Simulation summary

[r2SCAN] F at the asymmetric 70° grain boundary (10 -6 -4 1)/(8 -6 -2 -9) in hcp Ru, lowest arrangement found, 1.99 solute atoms per nm² (remark: the solute changed the boundary's structure): shortest F–Ru interatomic distance = 2.06 angstrom, mean Bader charge on solute F = -0.69 e, average volume of the Voronoi polyhedra around the F solute atoms = 15.5 Å3